Calculated properties

Sn₈Au₂PdAg₃ in Pm, no. 6 by hybrid DFT (HSE06) (remark: doubtful: it includes the strain energy of another functional's geometry) -> energy of mixing from Pd2AuSn4 and Ag2AuSn4 in the R-3m structure 8.783 meV/atom